DFT results

SiHF* → SiH* + F* on the Si-terminated Mo5Si3(110) surface was studied in r²SCAN+rVV10//rev-vdW-DF2 (remark: the same calculation in rev-vdW-DF2 missed its lab check), where its barrier height from the adsorbed reactant to the transition state equals 0.87 eV. N/Cu(111) with 1.5 N atoms nm⁻² adsorbed on the originally clean surface (0.66 nm^2 surface supercell) was studied in r²SCAN+rVV10 (remark: from a provisional projection), where its pre-modification mean ICOHP of the Cu-Cu back bonds that survive, at surface Cu that becomes bonded to 1 added N equals -0.86 eV and its mean ICOHP per intact Cu–Cu back bond in the modified surface, surface Cu carrying 1 added N equals -0.71 eV. Cu in an interstitial position in diamond cubic Si (No. 227) (net charge +1 e) was studied in HSE06 (partly with r²SCAN force constants) + T-matrix (remark: not checked against measurements), where its ν_res for phonon scattering equals 2.1 THz. Ti_Si in the topmost plane of tetragonal WSi2(112) (Si termination) was studied in BEEF-vdW on rescaled rev-vdW-DF2 geometries (remark: the same calculation in rev-vdW-DF2 missed its lab check on pure metals), where its substitutional energy of Ti at the Si site (μ_Ti and μ_Si from the pure solids) equals -0.13 eV and its energy change on moving the impurity to this site from an equivalent site 4.4 Å below the surface equals -0.76 eV. Within rev-vdW-DF2//r²SCAN+rVV10, the reaction O-H* + Ti(NMe2)4 → O-Ti(NMe2)3* + HNMe2 (Ti(NMe2)4 = tetrakis(dimethylamido)titanium) on amorphous HfO2 with 6.7×10¹⁴ OH/cm² (simulation cell cross-section 1.19 nm²) (remark: r2SCAN+rVV10 missed its lab check on barriers; one patch of a glass that a learned potential made; other bonds change too) is found to have a TS energy relative to separated reactants of -1.29 eV. a polar o-phase (Pca21) ZrO2 (001) film with 6 layers of metal ions and vacuum on both sides (polar c direction, ε∥ = +1.5% (biaxial), each 27 Å² cell carrying 1 extra OH⁻ on its positive surface and 1 extra H⁺ on its negative surface) was studied in HSE06 on r²SCAN+rVV10 geometries (remark: not checked against measurements; sensitive to the arrangement of H; the k-mesh can miss a band edge), where its electron affinity of the P+ face measured from the bulk EC equals 2.03 eV and its electron affinity (EA) based on the bulk conduction band edge, on the face with negative polarisation charge equals 1.77 eV. Within harmonic transition-state theory on optB88-vdW//rev-vdW-DF2, the reaction Al(N(CH3)2)3* → Al(N(CH3)2)2* + N(CH3)2* on Al/Ni-terminated NiAl(110) (remark: the same calculation in rev-vdW-DF2 missed its lab check on barriers) is found to have a log10 of the forward rate coefficient in s⁻¹ at 200 °C of 5.8, a log10 of the forward rate coefficient in s⁻¹ at 300 °C of 7.1, a log10 of the forward rate coefficient in s⁻¹ at 400 °C of 8.0, a lg(k_rev/s⁻¹) at 300 °C, site-normalised, unit coverages of 10.6 and a log10 of the reactive sticking coefficient at 300 °C of 0.0. the reaction TiCpCl3* → Ti(cyclo[CCHCHCHCH])Cl3* + H* on Si-terminated C54-TiSi2(111) was studied in optB88-vdW//rev-vdW-DF2 (remark: this method puts whole depositions too far uphill), where its reaction energy with each species adsorbed separately equals -0.14 eV. gaseous Bi(SH)3 (name: tris(sulfanyl)bismuth) was studied in ωB97M-V without VV10//ωB97X-D3(BJ), where its electric dipole moment equals 2.86 D. Within r²SCAN+rVV10, HfI4 adsorbed on a full inhibitor layer of butylphosphonic acid (bound by BuPO3H2 → PC4H10O3* + ½ H2; 5.7 per nm²), less one molecule per cell, on clean Ru(0001) surface (simulation cell cross-section 1.57 nm²) (remark: the reference layer relaxed to a lower form) is found to have a minimum Hf(molecule)–H(inhibitor) distance of 3.26 angstrom, a height of the precursor Hf atom above the topmost heavy atom of the undisturbed layer of 2.5 angstrom and a Q_Bader(adsorbate) of -0.08 e. the gas-phase reaction SiF3(hfac) → SiF3 + hfac (hfac: hexafluoroacetylacetonato) was studied in a collision-limit estimate on r²SCAN-D4//PBE0-D3(BJ) (remark: not checked against measurements), where its log10 k∞ (s⁻¹), upper bound, 200 °C equals -27.1, its log10 k∞ (s⁻¹), upper bound, 300 °C equals -18.7 and its log10 k∞ (s⁻¹), upper bound, 400 °C equals -12.8. Ge (Fd-3m) doped with 0.781 at.% substitutional Ga (3.4×10²⁰ cm⁻³) (neutral dopants in a periodic supercell, undoped r2SCAN lattice parameters, without SOC, CBM taken at L) was studied in TASK on r²SCAN geometries (remark: the same calculation in HSE06 missed its lab check; the band edge that is followed isn't the host's outermost in this method), where its calculated hole-induced band gap change in the pristine host (jellium model, equal carrier density) equals 0.004 eV. Within scalar-relativistic CCSD(T), the La + W system (two neutral atoms in free space) (lowest electronic state found, head-on collision, vs. center-of-mass energy) (remark: not checked against measurements; lacks spin-orbit coupling, which matters here; less sure, as one determinant describes the pair poorly) is found to have a r_min at 300 eV of 1.008 angstrom. Ni(CH2CHCH2)2_ad → Ni(CH2CHCH2)(CH2CCH2)_ad + H_ad on δ-Ni2Si (100) (Ni-terminated, axes b < a < c) was studied in optB88-vdW//rev-vdW-DF2 (remark: the same calculation in rev-vdW-DF2 missed its lab check), where its barrier height from the adsorbed reactant to the transition state equals 0.85 eV and its saddle-point energy with respect to the gaseous reactant equals -1.87 eV. Within r²SCAN+rVV10, antipolar Pbca-Hf0.5Zr0.5O2 with 6.25% of the host cations replaced by lanthanum and 1.56% of the oxygen sites left vacant to compensate (in-plane cell vectors of the polar phase's (001) plane scaled by -3% biaxial strain, own orientation of lowest energy, one special quasi-random Hf15Zr15La2O63 cell) is found to have an average Bader charge of La of 2.13 e, an average Bader charge of Hf of 2.72 e, an average Bader charge of Zr of 2.68 e and an average Bader charge of O of -1.35 e. Within PBE0-D3(BJ)//ωB97X-D3(BJ), the gas-phase dissociative electron attachment e⁻ + Fe(CO)4(OH2) → Fe(CO)3(OH2)⁻ (as loosely held pieces) + CO (remark: not checked against measurements; the double hybrid and the other functionals disagree; a ground state's spin is unsure) is found to have an Eth (thermochemical, 0 K) of -0.17 eV.